[PET-OMAD-S (machine-learned potential)] Pd4Se5S3 (space group No. 146): mean atomic volume = 18.4 A^3/atom
[vdW-DF-C09] RhF3 (space group No. 167), O_i^{×} defect, 32-atom supercell, Rh-rich conditions (remark: doubtful: it includes the strain energy of another functional's geometry): ΔEf = 1.78 eV
[WC] L12 Fe3Ge(111) slab, d_slab = 10.5 Å: DOS within ~0.2 eV of EF = 0.622 states/eV per atom, spin polarisation of the electronic states near the Fermi level = -47.92 %, max. atomic spin moment ms = 2.332 μB
[DFT (PBEsol)] Mg3Zn2O5(100) slab (space group No. 12), d_slab = 13.0 Å: calculated E_gap = 0.21 eV
[PET-MAD-S 1.6 (machine-learned potential)] Mg4S2SeTe(11-20) slab (space group No. 156), d_slab = 8.4 Å: specific surface energy = 0.43 J m-2
[DFT (PBEsol)] V6AlSb (space group No. 200): DOS within ~0.4 eV of EF = 1.208 states/eV per atom
[DFT (PBEsol)] CdZnSe2(11-20) slab (space group No. 156), d_slab = 4.1 Å: mean nearest-neighbour (NN) spacing = 2.421 angstrom, separation of the film's two opposite outermost atomic planes = 2.708 angstrom, shortest interatomic contact = 2.369 angstrom
[DFT (PBE)] PdTe2 (space group No. 205): formation energy from the elements = -0.28 eV per atom; vs experiment: PdTe2 (P-3m1): formation enthalpy = -75.75 kJ/mol, or -0.2617 eV/atom (298.15 K, solution calorimetry)
[DFT (PBEsol)] rock-salt LaSb (space group Fm-3m), neutral La vacancy, 32-atom cell: DOS within ~0.4 eV of EF = 0.365 states/eV per atom
[SCC-DFTB (tight binding)] 4H-Ag(0001) slab (space group No. 194), d_slab = 4.7 Å: specific surface energy = 1.04 J m-2; vs experiment: Ag (Fm-3m): mean surface energy = 1.13 J/m² (solid-vapor)
[r2SCAN meta-GGA] FeCo, (110) surface slab, thickness ~10 Å, Mn replacing the outermost Co atoms: magnetic moment = 2.70 μB/atom
[MACE-MPA-0 (machine-learned potential)] HfNbC2(110) slab (space group No. 123), d_slab = 4.6 Å: specific surface energy = 1.91 J m-2
[r2SCAN meta-GGA] TaW, (100) surface slab, thickness ~11 Å, Ru replacing the outermost W atoms: WF = 3.92 eV
[DFT (PBEsol)] half-Heusler VCoSb, W_V defect, 1 out of 8: energy of substitution = 1.39 eV
[r2SCAN meta-GGA] InAlO3 (space group No. 8) (remark: doubtful): hole conductivity effective mass (directional harmonic mean) = 3.073 m_0
[DFT (PBE)] Zr2CN (space group No. 166) (remark: doubtful: it includes the strain energy of another functional's geometry): formation energy from the elements = -1.43 eV per atom
[DFT (PBEsol)] HfPtSSe3 (space group No. 8), two-dimensional (2D) nanosheet, 1-layer: average electron effective mass = 0.40 m_0
[HSE06 hybrid DFT] TiSn3O8 (space group No. 156) (remark: doubtful: it includes the strain energy of another functional's geometry): mixing energy relative to TiO2 and SnO2 in the P63/mmc structure = -11.91 meV atom⁻¹
[PBE+D3(BJ)] MoReS3Te (space group No. 156), Cl_S defect (site 3 of 3), Cl doping level: 16.7%: DOS within ~0.4 eV of EF = 0.472 states/eV per atom
[DFT (PBEsol)] Ti2CN (space group R-3m), (10-10) surface, 4.3 Å film: mean nearest-neighbour (NN) spacing = 1.962 angstrom, separation of the film's two opposite outermost atomic planes = 3.900 angstrom, shortest interatomic contact = 1.846 angstrom
[DFT (PBE)] NaLi2H3 (space group P-3m1), K substituting for Na, 1 in 9: calculated maximum gap around the Fermi energy = 3.924 eV, calculated occupied-unoccupied gap = 3.924 eV
[PET-OMAD-S (machine-learned potential)] SrCdZnAs2(11-20) slab (space group No. 156), d_slab = 4.3 Å: specific surface energy = 0.59 J m-2
[DFT (PBEsol)] LiPd(11-20) slab (space group No. 187), d_slab = 8.2 Å (remark: doubtful): DOS within ~0.2 eV of EF = 0.450 states/eV per atom
[DFT (PBE)] Ga4Sb3P (space group P-43m): density = 5.095 g cm⁻³, mean nearest-neighbour (NN) spacing = 2.542 angstrom, a-axis lattice constant = 6.037 angstrom, average distance d_avg from Sb to the 4 nearest atoms = 2.667 angstrom, average distance d_avg from P to the 4 nearest atoms = 2.468 angstrom
[DFT-LDA] HfO2 (space group P42/nmc), (100) surface, 3.6 Å film: electron affinity χ = 2.73 eV; vs experiment: HfO2 (phase not stated): electron affinity = 2.7 eV
[DFT-LDA] face-centered cubic Co(110) slab, d_slab = 5.0 Å: specific surface energy = 3.15 J m-2; vs experiment: Co (Fm-3m): mean surface energy = 1.95 J/m² (solid-vapour, near melting point)
[DFT (PBEsol)] InGaAlP3(11-20) slab (space group No. 156), d_slab = 5.9 Å: VBM depth below vacuum = 5.47 eV
[DFT (PBE)] Ti, (001) surface slab, thickness ~12 Å, Sb replacing the outermost Ti atoms: WF = 4.14 eV
[HSE06@PBE] RbSn2P3O12 (space group No. 148): calculated maximum gap around the Fermi energy = 5.587 eV, calculated occupied-unoccupied gap = 5.587 eV
[DFT (PBEsol)] TaNb2WO8(010) slab (space group No. 35), d_slab = 3.5 Å: calculated E_gap = 0.00 eV
[PBE+D3(BJ)] WMo3Se8 (space group No. 187), Ta_Mo defect (site 2 of 2), 1 out of 9: calculated maximum gap around the Fermi energy = 0.578 eV, calculated occupied-unoccupied gap = 0.000 eV
[DFT-LDA] AlN (space group Fm-3m): B0 = 269 GPa; vs experiment: bulk modulus = 221 GPa (rock-salt, high-pressure phase, zero-pressure value, energy-dispersive XRD)